Computed values

GdLuO<sub>3</sub> in Ibca by DFT-r2SCAN -> shear modulus 66 GPa, tensile modulus 172 GPa